Computed values

Mg₂SiO₄ (dimagnesium silicate) [Cmc2₁, orthorhombic] was studied in r2SCAN, where its constant-volume specific heat (Cv, 298 K) equals 0.830 J/(g K).
y-YPS was studied in r2SCAN, where its constant-volume specific heat (Cv, 298 K) equals 0.542 J/(g K).
YAsS₃ [Ama2, orthorhombic] was studied in r2SCAN+rVV10, where its constant-volume specific heat (Cv, 298 K) equals 0.437 J/(g K).
Ge₂SeS [P2₁/m, monoclinic] was studied in r2SCAN+rVV10, where its constant-volume specific heat (Cv, 298 K) equals 0.367 J/(g K).
Na₂S₂O₇ (sodium pyrosulphate) [P1̄, triclinic] was studied in r2SCAN, where its constant-volume specific heat (Cv, 298 K) equals 0.828 J/(g K).
Nd₃CuSiS₇ [P6₃, hexagonal] was studied in r2SCAN, where its constant-volume specific heat (Cv, 298 K) equals 0.358 J/(g K).
Cs₃Sr₂USe₆ [C2/m, monoclinic] was studied in r2SCAN+rVV10, where its constant-volume specific heat (Cv, 298 K) equals 0.227 J/(g K).
SrAlON [Pca2₁, orthorhombic] was studied in r2SCAN, where its constant-volume specific heat (Cv, 298 K) equals 0.513 J/(g K).
Within r2SCAN, Cu₂BeSiS₄ [I4̄2m, tetragonal] is found to have a constant-volume specific heat (Cv, 298 K) of 0.572 J/(g K).
Within r2SCAN, ZnTe6O13 [R-3] is found to have a constant-volume specific heat (Cv, 298 K) of 0.381 J/(g K).
Within r2SCAN+rVV10, BiI₂Br [C2/m, monoclinic] is found to have a constant-volume specific heat (Cv, 298 K) of 0.181 J/(g K).
Within r2SCAN, La₂Mo₃O₁₂ (lanthanum(III) molybdate) [C2/c, monoclinic] is found to have a constant-volume specific heat (Cv, 298 K) of 0.422 J/(g K).
MgZnPdF₆ [P3̄1c, trigonal] was studied in r2SCAN, where its constant-volume specific heat (Cv, 298 K) equals 0.614 J/(g K).
Ba₃BP₃O₁₂ [Ibca, orthorhombic] was studied in r2SCAN, where its constant-volume specific heat (Cv, 298 K) equals 0.438 J/(g K).
Within r2SCAN, LiInS₂ (lithium indium disulfide) [Pna2₁, orthorhombic] is found to have a constant-volume specific heat (Cv, 298 K) of 0.475 J/(g K).
Mg₄TiN₄ [P1̄, triclinic] was studied in r2SCAN, where its constant-volume specific heat (Cv, 298 K) equals 0.815 J/(g K).
Rb₂MnS₂ [Ibam, orthorhombic] was studied in r2SCAN+rVV10, where its constant-volume specific heat (Cv, 298 K) equals 0.408 J/(g K).
Within r2SCAN, BaTaF₇ [Pa3̄, cubic] is found to have a constant-volume specific heat (Cv, 298 K) of 0.413 J/(g K).
Within r2SCAN+rVV10, TlTmS2 [R-3m] is found to have a constant-volume specific heat (Cv, 298 K) of 0.216 J/(g K).
GaIrS₃ [P2₁/m, monoclinic] was studied in r2SCAN+rVV10, where its constant-volume specific heat (Cv, 298 K) equals 0.305 J/(g K).
SrAlH₅ [Pbcm, orthorhombic] was studied in r2SCAN, where its constant-volume specific heat (Cv, 298 K) equals 0.646 J/(g K).
Within r2SCAN+rVV10, rock salt lead monoselenide [Fm3̄m, cubic] is found to have a constant-volume specific heat (Cv, 298 K) of 0.172 J/(g K).
Within r2SCAN, LaOBr (lanthanum oxide bromide) [P4/nmm, tetragonal] is found to have a constant-volume specific heat (Cv, 298 K) of 0.288 J/(g K).
C₂H₈ONI [P1̄, triclinic] was studied in r2SCAN+rVV10, where its constant-volume specific heat (Cv, 298 K) equals 0.630 J/(g K).